First-principles data

Formula  Symmetry  Case  Method  Remark  Result
In5AlP6  #115  uniaxially strained by +1.2% along [001]  MACE-MPA-0 (machine-learned potential)  -  ΔE vs. the undeformed cell 0.625 meV per atom; uniaxial tensile stress (negative in compression) 0.664 GPa
PbCd3S2Se2  Cm  +1% biaxial strain in the (100) plane  PBEsol  -  ΔE vs. the undeformed cell 0.477 meV per atom; avg. in-plane stress (+ = tension) 0.348 GPa
LiHgP  #216  (111) plane strained biaxially by +2%  r2SCAN+D3(BJ)  -  ΔE vs. the undeformed cell 5.775 meV per atom; avg. in-plane stress (+ = tension) 2.432 GPa
GeSiN2O  P21  +0.75% biaxial strain in the (100) plane  PET-OMAD-S (machine-learned potential)  -  ΔE vs. the undeformed cell 1.036 meV per atom; avg. in-plane stress (+ = tension) 1.693 GPa
InScSTe2  -  sheet, +2% biaxial strain in its plane  LAK  -  ΔE vs. the undeformed cell 7.159 meV per atom; average in-plane stress σ2D (+ tensile, − compressive) 2.062 N/m
Mg2CdZn3O6  Cm  -2.25% uniaxial strain along [001], other dimensions held  PBEsol  -  ΔE vs. the undeformed cell 3.449 meV per atom; uniaxial tensile stress (negative in compression) -3.976 GPa
GaAlSb2  #8  (001) plane strained biaxially by +0.8%  PET-MAD-S 1.6 (machine-learned potential)  -  ΔE vs. the undeformed cell 1.012 meV per atom; avg. in-plane stress (+ = tension) 0.717 GPa
low quartz (SiO2)  -  uniaxially strained by +2.25% along [0001]  non-SCC DFTB (tight binding)  -  ΔE vs. the undeformed cell 1.311 meV per atom; uniaxial tensile stress (negative in compression) 1.508 GPa
SnGeSi6  #111  +2.25% uniaxial deformation along [110], cell otherwise fixed  PW91  -  ΔE vs. the undeformed cell 5.187 meV per atom; uniaxial tensile stress (negative in compression) 3.226 GPa
Y6ScAlN8  #10  uniaxially strained by +1% along [100]  PBEsol  -  ΔE vs. the undeformed cell 1.026 meV per atom; uniaxial tensile stress (negative in compression) 2.575 GPa
InAlN2  R3m  +0.8% uniaxial strain along [0001]  revTPSS  -  ΔE vs. the undeformed cell 0.667 meV per atom; uniaxial tensile stress (negative in compression) 2.404 GPa
cubic BaFeO3  #221  (001) plane strained biaxially by -1%  MACE-MPA-0 (machine-learned potential)  -  ΔE vs. the undeformed cell 1.641 meV per atom; avg. in-plane stress (+ = tension) -2.046 GPa
Y3Sc4N7  #8  (001) plane strained biaxially by -2%  r2SCAN  -  ΔE vs. the undeformed cell 14.90 meV per atom; avg. in-plane stress (+ = tension) -9.235 GPa
Si5C3Ge2  #119  uniaxially strained by +2.4% along [001]  PBE  doubtful  ΔE vs. the undeformed cell 3.956 meV per atom
wurtzite BeO  -  (0001) plane strained biaxially by +1%  MACE-MPA-0 (machine-learned potential)  -  ΔE vs. the undeformed cell 2.020 meV per atom; avg. in-plane stress (+ = tension) 4.470 GPa
zinc-blende GaBi  -  +1.6% uniaxial deformation along [001], cell otherwise fixed  r2SCAN  -  ΔE vs. the undeformed cell 1.590 meV per atom; uniaxial tensile stress (negative in compression) 0.984 GPa